Computed values

Calculations on a (0 1 0)-oriented surface of monoclinic GaAlTe3 in Cc, monoclinic (6.3 Å thick film) with DFT-HSE06 yield a computed lowest direct band-gap energy E_dir of 1.621 eV.
With r²SCAN+D4, we obtain for a (1 1 0)-oriented surface of orthorhombic NaBi3O4Br2 in Amm2, orthorhombic (3.9 Å thick film) a computed lowest direct band-gap energy E_dir of 3.161 eV.
With DFT-PBEsol, we obtain for a (1 1 0)-oriented surface of orthorhombic Zr3GaN in Cmcm, orthorhombic (6.4 Å thick film) an E_surf of 2.23 J/m^2.
With DFT (LDA), we obtain for C15 TiCo2 in Fd-3m, cubic a DOS near EF (about ±0.4 eV) of 1.341 states/eV per atom.